Computed values

At the DFT (r2SCAN) level, GaAuPd4 (space group Cmmm) shows a Vzz(Ga) of -2.36 ×10²¹ V/m², a η of the EFG at Ga of 0.04, a modulus of the gallium nuclear quadrupole coupling e²Qq/h of 9.76 MHz and a highest Ga NQR frequency of 4.88 MHz.